r²SCAN predicts that interstitial hydrogen at an extrinsic stacking fault (ESF) on the (111) plane of copper (space group Fm3̄m) (remark: not checked against measurements) has a segregation energy at the lowest-energy site in the fault (negative = bound) of -0.036 eV.